| formula | case | method | remark | initial-state Hf 4f binding-energy shift from the perfect crystal (one atom 2.7 Å from the defect's centre) [eV] | initial-state Hf 4f binding-energy shift from the perfect crystal (one atom 3.7 Å from the defect's centre) [eV] | initial-state Hf 4f binding-energy shift from the perfect crystal (one atom 4.1 Å from the defect's centre) [eV] | initial-state Hf 4f binding-energy shift from the perfect crystal (one atom 5.5 Å from the defect's centre) [eV] |
|---|---|---|---|---|---|---|---|
| hafnon (hafnium silicate) | phosphorus-vacancy pair (PSi–VHf), net charge -1 e | r2SCAN meta-GGA | such values missed their lab check, which had only other elements; the frozen core may make Hf's shifts 10 to 20% too large | -0.53 | -0.95 | 0.01 | -0.58 |